surface step CH₂CH* + O* → C₂H₂* + OH* on the (110) face of molybdenum; rev-vdW-DF2 (remark: not checked against measurements); ΔE_rxn (species adsorbed separately): -0.01 eV
dissociation of adsorbed N₂H₄ into adsorbed NH₂NH and H on Ru(0001) at an EtCp precoverage of 1.3 nm⁻², surface cell area 1.59 nm²; r2SCAN+rVV10//rev-vdW-DF2 (remark: not checked against measurements); ΔE_rxn (species adsorbed separately): -0.84 eV
a-Al₂O₃ with an OH site density of 7.2 sites/nm², reaction O-H* + HfCl4 → O-HfCl3* + HCl at a full inhibitor layer of butylphosphonic acid (bound by BuPO3H2 + OH* → PC4H10O3* + H2O; 5.4 per nm²), less one molecule per cell,, 1.11 nm² supercell; ωB97M-V//r2SCAN+rVV10 (remark: not checked against measurements; one patch of a glass that a learned potential made; the reference layer relaxed to a lower form; the slab has a lower form); reaction energy from the separated reactants to the separated products: -0.01 eV
the reaction cyclo[CH2CH2CH2CH2CH]* → cyclo[CH2CH2CH2CHCH]* + H* on Ir(111); rev-vdW-DF2 (remark: not checked against measurements); ΔE_rxn (species adsorbed separately): -0.43 eV